DFT results

Sr2Bi2O2Se3 (space group C2/m), (010) surface, ending in Se (out of Sr2Bi2O2Se3) over Sr2Bi2O2Se2 (out of Sr2Bi2O2Se3) and Sr2Bi2O2Se3 by r²SCAN => empty surface states below conduction bottom 0.12 eV, tensile surface stress averaged over directions 0.0 N/m
FeMn<sub>2</sub> (space group C2/c), (20-1) surface, terminated by Mn over Fe, Mn and Mn by r²SCAN => work function 3.8 eV